DFT results

When HCOO_ad on the molybdenum (110) facet already bearing Cp ligands at a surface density of 2.3 nm⁻² (slab cell with a surface area of 1.75 nm²) is calculated with optB88-vdW//rev-vdW-DF2 (remark: the same calculation in rev-vdW-DF2 missed its lab check on clean surfaces; the clean surface's cell may differ in width), the shift in adsorption energy vs. the clean surface (positive if weaker) is -0.11 eV.
When Ru(acac)2(CO)2 adsorbed on Ru(0001) precovered with 15.7 Si per nm² (1.59 nm² cell, acac: acetylacetonate) is calculated with r²SCAN+rVV10//rev-vdW-DF2 (remark: the same calculation in rev-vdW-DF2 missed its lab check on clean surfaces; the search may have missed a lower arrangement of the layer; it binds differently on the clean surface), the shift in adsorption energy vs. the clean surface (positive if weaker) is 2.80 eV.